First-principles data

BaIn2C2 [P-3m1, trigonal] by r2SCAN => G 64 GPa, modulus of elasticity 154 GPa
BaMgF4 [Cmcm, orthorhombic] by r²SCAN+rVV10 => G 36 GPa, modulus of elasticity 91 GPa [lab value: BaMgF4 (orthorhombic, Cmc21): shear modulus = 33.18 GPa (293 K, Hill average of measured single-crystal constants, ultrasonic pulse)]
Cd2ZnTe3 [Cc, monoclinic] by r²SCAN+rVV10 => G 17 GPa, modulus of elasticity 45 GPa
Co10OsB3 [Fm-3m, cubic] by r2SCAN => G 109 GPa, modulus of elasticity 287 GPa
Ni2SiO4 [Fd-3m] by r²SCAN+U => G 110 GPa, modulus of elasticity 283 GPa [lab value: shear modulus = 106 GPa (spinel, single crystal, 298 K)]
In2AlAs3 [I-4m2, tetragonal] by r2SCAN => G 33 GPa, modulus of elasticity 85 GPa
OsAsP [P2/m] by r2SCAN => G 150 GPa, modulus of elasticity 359 GPa
isoferroplatinum (FePt3) by r2SCAN => G 96 GPa, modulus of elasticity 254 GPa
Sc2TeSe2 [Immm] by r2SCAN => G 31 GPa, modulus of elasticity 76 GPa
Gd3InO6 [Ia-3, cubic] by r2SCAN => G 54 GPa, modulus of elasticity 144 GPa
Ti3PdO [I4/mcm] by r2SCAN => G 57.3 GPa, modulus of elasticity 155 GPa
MgPd4Au4 [I4/mmm, tetragonal] by r2SCAN => G 44 GPa, modulus of elasticity 120 GPa